DFT results

Compound  Space group  Theory  Remark  Result
Ti2Si2TeSe  P4mm  DFT (r2SCAN)  doubtful: it relaxed to a cell whose proportions differ from the given one's by over 8%  elastic stiffness coefficient c33 26.99 GPa; elastic stiffness coefficient c44 27.83 GPa; polycrystalline Poisson's ratio ν (Hill average) 0.174; longitudinal sound velocity v_l (polycrystalline) 4.504 km/s; polycrystalline transverse sound velocity 2.830 km/s; elastic-constant Debye temperature T_D 347.5 K
YInS3  Cmc2_1  rVV10  -  atomic volume 26.3 Å³/atom
TiAgZn2  Fm-3m  PBEsol+SOC  without LO-TO splitting  maximum zone-center phonon frequency (no LO-TO splitting) 243 1/cm
Zn2Ga  P-3m1  MACE-MPA-0 (machine-learned potential)  -  atomic volume 16.5 Å³/atom